Relaxed structures from a DFT study of interstitial F at the threading edge (a-type) dislocation in GaN (P63mc)

They can include metastable forms and reference structures, such as a clean host or a free molecule. Learned potentials proposed many of the starting structures, and made any amorphous part.

The defect in the dipole's cell (FGa340N340, charge -1), relaxed in r2SCAN:
681
Lattice="27.1075 0 -0.0001 1.6682 27.6389 -0.0003 0 0 10.3674" pbc="T T T"
Ga 19.433 0.162 -0.001
Ga 22.788 0.166 0.001
Ga 16.031 0.346 0.001
Ga 26.204 0.342 0.005
Ga 2.505 0.531 0.003
Ga 12.636 0.548 0.001
Ga 5.9 0.693 0.003
Ga 9.256 0.704 0.002
Ga 21.122 2.879 -0.001
Ga 24.442 2.925 0
Ga 0.71 3.078 0.001
Ga 4.127 3.277 0.002
Ga 7.587 3.463 0.002
Ga 27.409 8.5 0
Ga 3.34 8.708 0.001
Ga 13.782 17.244 -0.001
Ga 4.582 17.32 0
Ga 7.656 17.397 0.001
Ga 10.735 17.369 0.001
Ga 2.973 20.034 0.001
Ga 6.08 20.14 0.002
Ga 12.327 20.107 0.001
Ga 9.208 20.163 0.002
Ga 28.276 22.684 0.006
Ga 4.387 22.831 0.001
Ga 14.044 22.808 -0.001
Ga 7.613 22.903 0.001
Ga 10.831 22.895 0.001
Ga 22.766 24.994 0.009
Ga 19.267 25.224 0
Ga 26.276 25.244 0.009
Ga 2.571 25.436 0.002
Ga 15.873 25.431 0
Ga 5.925 25.582 0.001
Ga 9.236 25.635 0.001
Ga 12.538 25.581 0
Ga 24.132 19.418 0.071
Ga 25.14 22.519 0.075
N 18.039 8.442 1.948
N 21.163 8.373 1.947
N 24.298 8.393 1.947
N 27.412 8.509 1.947
N 14.953 8.593 1.946
N 3.346 8.727 1.94
N 11.942 8.812 1.935
N 6.175 9.134 1.895
N 9.128 9.196 1.887
N 19.653 11.191 1.938
N 22.715 11.152 1.937
N 25.771 11.236 1.937
N 16.626 11.346 1.941
N 1.669 11.445 1.938
N 13.637 11.555 1.938
N 4.602 11.761 1.925
N 10.703 11.83 1.923
N 7.645 11.916 1.919
N 21.194 13.927 1.925
N 24.23 13.953 1.924
N 18.196 14.093 1.934
N 27.219 14.169 1.933
N 15.218 14.314 1.939
N 3.076 14.446 1.934
N 12.241 14.53 1.935
N 6.112 14.616 1.933
N 9.193 14.642 1.933
N 22.712 16.628 1.893
N 19.745 16.811 1.92
N 25.682 16.875 1.923
N 16.788 17.074 1.936
N 1.541 17.158 1.934
N 4.575 17.333 1.939
N 13.789 17.264 1.94
N 7.655 17.406 1.941
N 10.74 17.381 1.941
N 21.311 19.468 1.886
N 24.075 19.582 1.919
N 18.425 19.815 1.928
N 27.032 19.864 1.924
N 2.974 20.039 1.942
N 15.403 19.996 1.941
N 6.081 20.142 1.946
N 12.326 20.115 1.946
N 9.209 20.167 1.947
N 25.033 22.49 1.927
N 19.431 0.139 1.97
N 22.783 0.143 1.971
N 16.031 0.314 1.965
N 26.208 0.318 1.967
N 2.506 0.499 1.966
N 12.636 0.518 1.965
N 5.901 0.673 1.971
N 9.255 0.685 1.971
N 17.809 2.918 1.963
N 21.119 2.863 1.963
N 24.439 2.903 1.965
N 0.713 3.05 1.965
N 14.446 3.079 1.963
N 4.128 3.245 1.97
N 11.04 3.285 1.968
N 7.587 3.455 1.982
N 19.514 5.621 1.957
N 22.764 5.605 1.958
N 16.252 5.715 1.959
N 26.038 5.671 1.96
N 2.26 5.827 1.964
N 12.937 5.889 1.962
N 5.676 6.096 1.976
N 9.523 6.169 1.973
N 20.541 22.424 1.951
N 17.27 22.649 1.952
N 28.252 22.664 1.958
N 4.385 22.819 1.954
N 14.048 22.801 1.953
N 7.613 22.895 1.955
N 10.832 22.888 1.955
N 22.755 24.969 1.982
N 19.264 25.188 1.966
N 26.285 25.232 1.969
N 2.576 25.407 1.962
N 15.871 25.403 1.961
N 5.927 25.561 1.962
N 9.236 25.619 1.963
N 12.537 25.562 1.962
Ga 22.765 18.422 2.538
Ga 26.627 21.672 2.55
Ga 19.456 1.995 2.591
Ga 22.781 1.995 2.593
Ga 26.161 2.146 2.595
Ga 16.093 2.152 2.593
Ga 2.456 2.331 2.598
Ga 12.701 2.356 2.595
Ga 5.886 2.524 2.601
Ga 9.286 2.541 2.599
Ga 21.134 4.706 2.592
Ga 24.412 4.744 2.593
Ga 17.862 4.763 2.591
Ga 0.629 4.88 2.595
Ga 14.552 4.914 2.591
Ga 4.018 5.074 2.601
Ga 11.165 5.121 2.596
Ga 7.571 5.313 2.637
Ga 22.737 7.445 2.593
Ga 19.58 7.462 2.593
Ga 25.893 7.508 2.594
Ga 1.911 7.648 2.596
Ga 16.444 7.554 2.593
Ga 13.352 7.709 2.594
Ga 4.942 7.859 2.598
Ga 10.355 7.92 2.593
Ga 21.175 10.209 2.591
Ga 24.267 10.229 2.591
Ga 18.096 10.281 2.592
Ga 27.336 10.347 2.592
Ga 15.063 10.436 2.592
Ga 3.24 10.565 2.591
Ga 12.072 10.649 2.588
Ga 6.16 10.929 2.591
Ga 9.156 10.977 2.588
Ga 19.657 13.019 2.587
Ga 22.721 12.979 2.584
Ga 25.779 13.067 2.585
Ga 16.646 13.187 2.589
Ga 1.671 13.286 2.587
Ga 13.663 13.398 2.588
Ga 4.635 13.575 2.591
Ga 10.69 13.637 2.591
Ga 7.658 13.714 2.591
Ga 21.193 15.74 2.576
Ga 24.258 15.771 2.572
Ga 18.198 15.926 2.584
Ga 27.236 16.01 2.579
Ga 15.232 16.159 2.587
Ga 3.099 16.276 2.588
Ga 6.129 16.434 2.592
Ga 12.235 16.356 2.592
Ga 9.191 16.459 2.593
Ga 19.782 18.625 2.579
Ga 25.612 18.742 2.552
Ga 16.859 18.919 2.585
Ga 1.485 18.997 2.584
Ga 13.833 19.098 2.59
Ga 4.547 19.162 2.591
Ga 7.648 19.233 2.592
Ga 10.754 19.21 2.592
Ga 21.797 21.13 2.642
Ga 18.796 21.622 2.583
Ga 15.611 21.821 2.587
Ga 2.793 21.864 2.584
Ga 12.416 21.945 2.589
Ga 6.013 21.972 2.59
Ga 9.219 21.998 2.591
Ga 20.935 24.232 2.591
Ga 24.607 24.191 2.575
Ga 17.505 24.467 2.588
Ga 28.026 24.478 2.58
Ga 4.283 24.646 2.588
Ga 14.165 24.632 2.589
Ga 7.591 24.729 2.591
Ga 10.872 24.723 2.591
Ga 22.778 26.854 2.589
Ga 19.358 27.025 2.591
Ga 26.204 27.044 2.59
Ga 2.508 27.231 2.593
Ga 15.955 27.234 2.592
Ga 5.901 27.398 2.594
Ga 12.581 27.403 2.593
Ga 9.246 27.462 2.594
Ga 7.669 8.428 2.719
N 22.736 7.446 4.54
N 16.453 7.548 4.538
N 19.583 7.46 4.54
N 25.889 7.508 4.539
N 1.897 7.641 4.535
N 13.375 7.695 4.532
N 4.916 7.836 4.527
N 10.396 7.891 4.52
N 7.678 8.137 4.514
N 21.173 10.197 4.533
N 24.271 10.217 4.532
N 18.09 10.265 4.533
N 27.346 10.329 4.532
N 15.058 10.416 4.533
N 3.254 10.543 4.53
N 12.067 10.628 4.527
N 6.179 10.883 4.509
N 9.146 10.937 4.504
N 19.645 12.999 4.524
N 22.722 12.961 4.522
N 25.797 13.042 4.523
N 16.632 13.164 4.53
N 1.697 13.259 4.527
N 13.648 13.374 4.531
N 4.657 13.547 4.523
N 10.678 13.613 4.522
N 7.663 13.691 4.519
N 21.18 15.713 4.506
N 24.271 15.738 4.506
N 18.189 15.906 4.522
N 27.27 15.972 4.518
N 15.22 16.134 4.531
N 3.121 16.251 4.527
N 12.224 16.336 4.531
N 6.14 16.416 4.529
N 9.189 16.443 4.53
N 22.728 18.368 4.454
N 19.797 18.616 4.504
N 25.682 18.664 4.485
N 16.863 18.896 4.53
N 1.501 18.975 4.529
N 4.555 19.149 4.535
N 13.832 19.082 4.536
N 7.651 19.225 4.537
N 10.753 19.199 4.538
N 21.955 21.223 4.501
N 18.824 21.625 4.541
N 26.666 21.653 4.521
N 15.619 21.819 4.545
N 2.795 21.863 4.544
N 12.419 21.946 4.546
N 6.013 21.975 4.546
N 9.22 22.001 4.546
N 24.578 24.28 4.548
N 19.455 2.021 4.557
N 22.786 2.024 4.558
N 16.092 2.182 4.555
N 26.162 2.18 4.556
N 2.458 2.366 4.56
N 12.701 2.385 4.559
N 5.889 2.549 4.569
N 9.285 2.562 4.569
N 21.135 4.721 4.55
N 17.864 4.778 4.55
N 24.413 4.764 4.551
N 0.626 4.904 4.553
N 14.558 4.933 4.551
N 4.017 5.102 4.562
N 11.17 5.145 4.56
N 7.581 5.324 4.594
N 20.939 24.271 4.561
N 17.511 24.488 4.554
N 28.026 24.509 4.553
N 14.167 24.648 4.552
N 4.285 24.668 4.552
N 7.593 24.745 4.553
N 10.874 24.737 4.552
N 22.777 26.891 4.567
N 19.356 27.061 4.558
N 26.201 27.087 4.558
N 2.51 27.268 4.557
N 15.955 27.264 4.556
N 5.905 27.426 4.559
N 12.58 27.427 4.558
N 9.248 27.483 4.559
Ga 21.371 19.513 5.132
Ga 20.609 22.413 5.144
Ga 19.432 0.164 5.183
Ga 22.786 0.17 5.186
Ga 16.034 0.343 5.184
Ga 26.205 0.345 5.189
Ga 2.504 0.528 5.187
Ga 12.638 0.545 5.185
Ga 5.899 0.691 5.186
Ga 9.257 0.702 5.185
Ga 17.81 2.939 5.182
Ga 21.122 2.88 5.183
Ga 24.442 2.926 5.184
Ga 0.71 3.078 5.185
Ga 14.449 3.105 5.182
Ga 4.127 3.276 5.185
Ga 11.041 3.316 5.182
Ga 7.587 3.463 5.186
Ga 19.517 5.628 5.18
Ga 22.764 5.614 5.181
Ga 16.258 5.723 5.178
Ga 26.034 5.684 5.18
Ga 2.252 5.841 5.178
Ga 12.945 5.898 5.172
Ga 5.676 6.119 5.174
Ga 9.516 6.201 5.168
Ga 18.042 8.435 5.182
Ga 21.164 8.37 5.182
Ga 24.297 8.39 5.182
Ga 27.409 8.5 5.184
Ga 14.96 8.578 5.182
Ga 3.34 8.709 5.184
Ga 11.954 8.79 5.18
Ga 6.212 9.078 5.166
Ga 9.106 9.142 5.159
Ga 22.718 11.145 5.181
Ga 19.649 11.181 5.182
Ga 25.779 11.225 5.182
Ga 16.62 11.33 5.181
Ga 1.681 11.427 5.181
Ga 13.631 11.533 5.18
Ga 4.624 11.734 5.178
Ga 10.688 11.803 5.177
Ga 7.649 11.893 5.176
Ga 21.192 13.916 5.178
Ga 24.241 13.94 5.177
Ga 18.189 14.08 5.178
Ga 27.237 14.148 5.178
Ga 15.208 14.293 5.18
Ga 3.095 14.426 5.18
Ga 12.228 14.509 5.182
Ga 6.122 14.601 5.181
Ga 9.189 14.627 5.182
Ga 22.715 16.613 5.172
Ga 19.751 16.808 5.17
Ga 25.704 16.835 5.174
Ga 1.552 17.141 5.18
Ga 16.786 17.053 5.178
Ga 13.784 17.245 5.183
Ga 4.581 17.321 5.184
Ga 7.655 17.397 5.184
Ga 10.736 17.369 5.185
Ga 18.456 19.797 5.177
Ga 27.013 19.842 5.19
Ga 2.964 20.03 5.186
Ga 15.419 19.98 5.183
Ga 6.076 20.139 5.186
Ga 12.33 20.107 5.185
Ga 9.208 20.163 5.186
Ga 17.298 22.647 5.172
Ga 28.234 22.674 5.186
Ga 4.37 22.827 5.184
Ga 14.058 22.805 5.181
Ga 7.608 22.902 5.184
Ga 10.834 22.893 5.184
Ga 22.759 25.005 5.194
Ga 19.277 25.214 5.185
Ga 26.283 25.261 5.2
Ga 2.566 25.429 5.186
Ga 15.88 25.424 5.183
Ga 5.922 25.579 5.185
Ga 9.236 25.633 5.185
Ga 12.541 25.578 5.184
Ga 24.113 19.3 5.28
Ga 25.155 22.594 5.284
N 21.313 19.475 7.044
N 16.029 0.316 7.148
N 2.506 0.499 7.149
N 12.635 0.519 7.149
N 17.809 2.919 7.147
N 21.119 2.863 7.146
N 24.439 2.903 7.148
N 0.713 3.05 7.148
N 14.446 3.079 7.147
N 19.514 5.621 7.141
N 22.764 5.605 7.141
N 16.252 5.715 7.143
N 26.038 5.671 7.144
N 2.26 5.827 7.148
N 12.937 5.889 7.146
N 18.039 8.443 7.131
N 21.163 8.373 7.131
N 24.297 8.394 7.131
N 27.412 8.509 7.13
N 14.953 8.594 7.13
N 3.346 8.726 7.124
N 11.942 8.812 7.118
N 6.175 9.133 7.079
N 9.128 9.196 7.07
N 19.653 11.193 7.122
N 22.715 11.154 7.121
N 25.77 11.237 7.121
N 16.626 11.347 7.124
N 1.669 11.445 7.121
N 13.637 11.555 7.122
N 4.602 11.76 7.109
N 10.704 11.83 7.106
N 7.645 11.916 7.103
N 21.196 13.931 7.109
N 24.229 13.957 7.108
N 18.197 14.094 7.117
N 27.22 14.167 7.115
N 15.218 14.315 7.122
N 3.076 14.445 7.117
N 12.241 14.53 7.119
N 6.112 14.616 7.117
N 9.193 14.642 7.117
N 22.712 16.644 7.087
N 19.746 16.812 7.101
N 25.688 16.873 7.103
N 16.788 17.074 7.12
N 1.542 17.156 7.117
N 4.576 17.333 7.122
N 13.789 17.264 7.124
N 7.655 17.406 7.124
N 10.74 17.381 7.125
N 24.103 19.555 7.077
N 18.425 19.818 7.117
N 27.037 19.862 7.116
N 2.977 20.039 7.124
N 15.403 19.995 7.124
N 6.082 20.142 7.129
N 12.326 20.115 7.129
N 9.209 20.167 7.13
N 20.512 22.441 7.097
N 25.07 22.508 7.098
N 17.259 22.653 7.126
N 28.252 22.662 7.13
N 4.385 22.819 7.135
N 14.044 22.802 7.134
N 7.613 22.895 7.137
N 10.831 22.888 7.137
N 2.576 25.406 7.145
N 15.869 25.405 7.144
N 5.927 25.561 7.145
N 9.236 25.619 7.146
N 12.536 25.563 7.145
N 19.431 0.14 7.153
N 22.782 0.143 7.155
N 26.207 0.318 7.15
N 5.901 0.673 7.154
N 9.255 0.685 7.154
N 4.128 3.245 7.153
N 11.04 3.285 7.152
N 7.587 3.455 7.166
N 5.676 6.096 7.16
N 9.523 6.169 7.156
N 22.751 24.967 7.168
N 19.26 25.192 7.151
N 26.283 25.232 7.156
Ga 22.761 18.448 7.741
Ga 19.456 1.995 7.776
Ga 22.781 1.994 7.777
Ga 26.16 2.146 7.779
Ga 16.093 2.154 7.776
Ga 2.456 2.331 7.782
Ga 12.701 2.356 7.779
Ga 5.886 2.525 7.784
Ga 9.286 2.541 7.783
Ga 21.134 4.706 7.776
Ga 24.412 4.744 7.776
Ga 17.862 4.763 7.775
Ga 0.629 4.88 7.779
Ga 14.552 4.914 7.775
Ga 4.018 5.074 7.785
Ga 11.164 5.121 7.78
Ga 7.57 5.313 7.821
Ga 22.737 7.445 7.776
Ga 19.58 7.462 7.776
Ga 25.893 7.508 7.778
Ga 1.91 7.648 7.78
Ga 16.444 7.554 7.777
Ga 13.352 7.709 7.777
Ga 4.943 7.859 7.782
Ga 10.355 7.92 7.777
Ga 21.175 10.209 7.775
Ga 24.267 10.23 7.775
Ga 18.096 10.281 7.776
Ga 27.335 10.347 7.776
Ga 15.063 10.437 7.775
Ga 3.24 10.565 7.775
Ga 12.073 10.649 7.772
Ga 6.16 10.929 7.775
Ga 9.156 10.977 7.772
Ga 19.658 13.021 7.771
Ga 22.721 12.981 7.768
Ga 25.778 13.068 7.77
Ga 16.646 13.187 7.772
Ga 1.672 13.285 7.771
Ga 13.663 13.398 7.772
Ga 4.635 13.574 7.775
Ga 10.69 13.637 7.775
Ga 7.658 13.713 7.775
Ga 21.194 15.744 7.763
Ga 24.258 15.776 7.759
Ga 18.2 15.926 7.768
Ga 27.24 16.006 7.767
Ga 15.233 16.159 7.772
Ga 3.101 16.274 7.773
Ga 6.13 16.433 7.776
Ga 12.235 16.356 7.775
Ga 9.191 16.459 7.776
Ga 19.785 18.624 7.761
Ga 25.63 18.733 7.764
Ga 16.858 18.918 7.771
Ga 1.494 18.994 7.772
Ga 13.833 19.098 7.774
Ga 4.55 19.162 7.775
Ga 7.649 19.233 7.776
Ga 10.754 19.21 7.776
Ga 18.771 21.633 7.769
Ga 26.647 21.666 7.768
Ga 15.604 21.822 7.767
Ga 2.796 21.865 7.768
Ga 12.414 21.946 7.772
Ga 6.014 21.972 7.772
Ga 9.218 21.998 7.773
Ga 20.923 24.232 7.778
Ga 24.597 24.197 7.781
Ga 17.501 24.469 7.771
Ga 28.027 24.475 7.768
Ga 4.284 24.646 7.773
Ga 14.163 24.633 7.772
Ga 7.591 24.729 7.774
Ga 10.872 24.723 7.774
Ga 22.777 26.855 7.776
Ga 19.356 27.028 7.774
Ga 26.204 27.044 7.78
Ga 2.508 27.231 7.777
Ga 15.954 27.236 7.775
Ga 5.901 27.398 7.777
Ga 12.58 27.404 7.776
Ga 9.246 27.462 7.777
Ga 7.67 8.428 7.903
Ga 21.668 21.134 7.861
F 24.218 21.112 9.61
N 19.455 2.02 9.741
N 22.785 2.022 9.742
N 16.091 2.185 9.739
N 26.162 2.179 9.74
N 2.459 2.368 9.744
N 12.7 2.387 9.743
N 21.135 4.72 9.734
N 17.865 4.779 9.734
N 24.413 4.763 9.735
N 0.625 4.904 9.736
N 14.558 4.934 9.735
N 4.017 5.103 9.746
N 11.17 5.146 9.744
N 22.736 7.446 9.724
N 16.453 7.548 9.721
N 19.583 7.46 9.724
N 25.888 7.508 9.722
N 1.897 7.641 9.718
N 13.375 7.695 9.716
N 4.916 7.836 9.71
N 10.396 7.891 9.704
N 7.679 8.137 9.698
N 21.174 10.198 9.716
N 24.271 10.217 9.716
N 18.091 10.265 9.717
N 27.346 10.329 9.716
N 15.057 10.415 9.717
N 3.255 10.542 9.713
N 12.067 10.628 9.711
N 6.18 10.882 9.693
N 9.146 10.937 9.687
N 19.648 13.001 9.709
N 22.723 12.962 9.706
N 25.796 13.043 9.707
N 16.63 13.161 9.713
N 1.698 13.256 9.711
N 13.648 13.373 9.714
N 4.658 13.546 9.707
N 10.678 13.613 9.706
N 7.663 13.69 9.703
N 21.185 15.72 9.691
N 24.273 15.742 9.689
N 18.182 15.897 9.705
N 27.273 15.965 9.704
N 15.217 16.133 9.715
N 3.124 16.249 9.711
N 12.223 16.335 9.715
N 6.141 16.415 9.713
N 9.19 16.442 9.713
N 22.743 18.404 9.653
N 19.772 18.594 9.685
N 25.698 18.647 9.689
N 16.851 18.894 9.714
N 1.519 18.969 9.712
N 4.563 19.148 9.719
N 13.826 19.081 9.72
N 7.653 19.224 9.721
N 10.752 19.198 9.721
N 21.683 21.196 9.677
N 18.745 21.638 9.726
N 26.779 21.681 9.72
N 15.591 21.821 9.727
N 2.83 21.867 9.726
N 12.41 21.946 9.729
N 6.025 21.976 9.728
N 9.221 22.001 9.729
N 20.919 24.274 9.748
N 24.592 24.269 9.742
N 17.499 24.495 9.738
N 28.041 24.52 9.737
N 4.291 24.672 9.736
N 7.595 24.746 9.736
N 10.873 24.738 9.736
N 14.162 24.651 9.736
N 19.352 27.068 9.741
N 26.203 27.083 9.744
N 2.514 27.274 9.74
N 15.951 27.269 9.739
N 5.906 27.429 9.742
N 12.579 27.429 9.742
N 9.248 27.485 9.743
N 5.89 2.55 9.753
N 9.285 2.563 9.752
N 7.581 5.324 9.778
N 22.777 26.886 9.751
Ga 6.213 9.078 10.349
Ga 9.106 9.142 10.343
Ga 22.724 16.64 10.343
Ga 21.337 19.489 10.339
Ga 17.81 2.939 10.365
Ga 14.448 3.106 10.365
Ga 11.04 3.317 10.366
Ga 19.517 5.628 10.364
Ga 22.764 5.614 10.365
Ga 16.258 5.723 10.361
Ga 26.034 5.683 10.364
Ga 2.252 5.841 10.361
Ga 12.945 5.898 10.356
Ga 5.676 6.119 10.357
Ga 9.516 6.202 10.352
Ga 18.042 8.435 10.366
Ga 21.164 8.37 10.366
Ga 24.297 8.391 10.366
Ga 14.96 8.578 10.366
Ga 11.954 8.79 10.364
Ga 22.718 11.146 10.364
Ga 19.65 11.182 10.365
Ga 25.779 11.225 10.365
Ga 16.619 11.328 10.365
Ga 1.681 11.426 10.365
Ga 13.631 11.533 10.364
Ga 4.624 11.734 10.361
Ga 10.688 11.802 10.361
Ga 7.649 11.893 10.36
Ga 21.195 13.921 10.36
Ga 24.24 13.946 10.359
Ga 18.187 14.075 10.362
Ga 27.238 14.147 10.362
Ga 15.207 14.291 10.363
Ga 3.095 14.425 10.363
Ga 12.228 14.509 10.365
Ga 6.122 14.601 10.365
Ga 9.189 14.627 10.365
Ga 19.743 16.797 10.356
Ga 25.706 16.844 10.357
Ga 1.553 17.139 10.362
Ga 16.783 17.051 10.361
Ga 18.444 19.798 10.353
Ga 27.032 19.851 10.357
Ga 15.411 19.981 10.366
Ga 20.504 22.435 10.358
Ga 17.253 22.657 10.363
